DFT results

formula  space group  system  functional  remark  result
Co11Pb3Si2  P4/mmm, No. 123  -  SevenNet-0 (machine-learned potential)  -  formation energy 0.16 eV/atom
Hg2Zn4STe5  P1  Al substituting for Zn (site 4 of 4), 1 in 12  r2SCAN meta-GGA  -  calculated widest gap near the Fermi level 0.587 eV; calculated gap between filled and empty levels 0.000 eV
Ga5Al2Sb7  Cm, No. 8  Sn_Ga defect (site 5 of 5), 1 out of 15  DFT-LDA  -  calculated gap between filled and empty levels 0.000 eV
La2GeI2  R-3m, No. 166  As_Ge defect, 1 out of 7  HSE06+D3(BJ)  doubtful  net spin moment of the cell 1 μB
Al2B5N7  Cm, No. 8  V_B^0 defect (site 2 of 3), 42-atom cell, chemical potentials of the pure elements  optB88-vdW  doubtful: it includes the strain energy of another functional's geometry  formation energy 8.00 eV
Mn4AlZn3  I4/mmm, No. 139  -  HSE06 hybrid DFT  -  calculated band gap 0.00 eV
rhombohedral double perovskite Ba2BiTaO6  -  Pd_Bi defect, 1 out of 4  DFT-LDA  doubtful  net spin moment of the cell 0.337 μB; largest spin moment on one atom 0.232 μB
MgPb3SnS5(11-20) slab  R3m, No. 160  slab thickness = 8.1 Å  HSE06 hybrid DFT  doubtful: the cells may differ in a second way, such as a distortion that only some of them made, so their differences needn't come from the stated change  ionization energy 5.00 eV
InGaAsSb  P-4m2, No. 115  Se_As defect (next to 4 Ga), 1 out of 8  r2SCAN meta-GGA  doubtful  substitution energy 0.04 eV
SrMgPt2Sn  I-4m2  -  DFT (PBEsol)  without LO-TO splitting  highest zone-center phonon frequency 264 cm-1
WTiIr2O8  Cmm2, No. 35  V_O^0 defect (site 4 of 4), 24-atom simulation cell  r2SCAN meta-GGA  -  mean outward shift of the defect site's first shell of neighbours -0.105 Å; largest shift of a host atom 0.353 Å
Pd6Cu5Ge  -  thin (010)-oriented layer, about 13 Å thick, orientation given in the ordered crystal's axes, with silver in place of the outermost copper  r2SCAN meta-GGA  -  work function 4.64 eV
La2TiIr4Ge3  P-4m2, No. 115  V_Ir^0 defect (site 2 of 3), 30-atom simulation cell  DFT (PBEsol)  -  density of states within about 0.4 eV of the Fermi level 0.705 states/eV per atom
Ra2MgSb2  Ibam, No. 72  Sn_Sb defect, 1 out of 12  r2SCAN meta-GGA  -  net spin moment of the cell 1 μB; largest spin moment on one atom 0.280 μB
Pt3NiAl5(11-20) slab  P3m1, No. 156  slab thickness = 8.3 Å  HSE06 hybrid DFT  -  density of states within about 0.2 eV of the Fermi level 0.419 states/eV per atom
Co2NiCu  R3m  (11-20) surface, 7.4 Å film  HSE06 hybrid DFT  -  calculated band gap 0.00 eV